{"formula": "ScSbSeTe2", "case": "sheet", "xc": "HSE06 hybrid DFT", "remark": "doubtful", "electron affinity [eV]": 4.94}
{"formula": "Ga2SeS", "case": "sheet", "xc": "DFT (PBE)", "remark": "doubtful", "electron affinity [eV]": 4.18}
{"formula": "HfPtS4", "case": "two-dimensional structure, +0.5% biaxial strain in its plane", "xc": "DFT (PBEsol)", "electron affinity [eV]": 5.19}
{"formula": "GeSb2SeTe3", "case": "two-dimensional structure, +4% biaxial strain in its plane", "xc": "PBE+D2", "remark": "doubtful", "electron affinity [eV]": 4.43}
{"formula": "ZrPtSe4", "case": "two-dimensional structure", "xc": "HSE06@PBE", "electron affinity [eV]": 4.64}
{"formula": "ordered MoS0.5Se1.5", "case": "two-dimensional structure", "xc": "DFT (PBE)", "remark": "doubtful", "electron affinity [eV]": 3.83}
{"formula": "GeSe (germanium monoselenide)", "case": "two-dimensional structure", "xc": "DFT (PBE)", "electron affinity [eV]": 3.39}
{"formula": "BSb (boron antimonide)", "case": "two-dimensional structure, +2.4% biaxial strain in its plane", "xc": "revPBE", "electron affinity [eV]": 3.95}
{"formula": "Ga6Te3Se2S", "case": "two-dimensional structure, +1% biaxial strain in its plane", "xc": "HSE06@PBE", "remark": "doubtful", "electron affinity [eV]": 3.93}
{"formula": "Sn3V2O8", "case": "two-dimensional structure", "xc": "r2SCAN+rVV10", "electron affinity [eV]": 3.54}
{"formula": "Tl3Ga3S2Se4", "case": "two-dimensional structure", "xc": "DFT (PBEsol)", "electron affinity [eV]": 4.65}
{"formula": "ZrSnSe4", "case": "two-dimensional structure, +1.2% biaxial strain in its plane", "xc": "r2SCAN meta-GGA", "electron affinity [eV]": 6.23}
{"formula": "SnS2 (tin(IV) sulfide)", "case": "two-dimensional structure, +4% biaxial strain in its plane", "xc": "TPSS", "electron affinity [eV]": 5.36}
{"formula": "MoSSe", "case": "two-dimensional structure", "xc": "r2SCAN meta-GGA", "remark": "doubtful", "electron affinity [eV]": 4.61}
{"formula": "ScSbTe3", "case": "two-dimensional structure", "xc": "AM05", "remark": "doubtful", "electron affinity [eV]": 3.32}
{"formula": "H2ZnO2", "case": "two-dimensional structure, +1% biaxial strain in its plane", "xc": "HSE06 hybrid DFT", "electron affinity [eV]": 1.15}
{"formula": "Bi2S3", "case": "sheet, -1% biaxial strain in its plane", "xc": "DFT (PBEsol)", "electron affinity [eV]": 5.21}
{"formula": "WSeTe", "case": "two-dimensional structure", "xc": "HSE06@PBE", "remark": "doubtful", "electron affinity [eV]": 3.65}
{"formula": "ordered Hf0.5Ti0.5SSe", "case": "two-dimensional structure, +1.6% biaxial strain in its plane", "xc": "HSE03", "electron affinity [eV]": 5.30}
{"formula": "Zn2PBr", "case": "sheet, +0.75% uniaxial strain along a shortest lattice vector", "xc": "r2SCAN+D3(BJ)", "remark": "doubtful", "electron affinity [eV]": 3.68}
{"formula": "HgBr2", "case": "sheet", "xc": "DFT (PBEsol)", "electron affinity [eV]": 4.77}
{"formula": "PbSe (lead(II) selenide)", "case": "two-dimensional structure, +1.2% biaxial strain in its plane", "xc": "DFT (PBEsol)", "electron affinity [eV]": 3.36}
{"formula": "InScSTe2", "case": "sheet", "xc": "DFT-LDA", "remark": "doubtful", "electron affinity [eV]": 4.87}
{"formula": "In2SeS", "case": "sheet, +4.8% uniaxial strain along a shortest lattice vector, other dimensions held", "xc": "PBE+D3", "remark": "doubtful", "electron affinity [eV]": 4.88}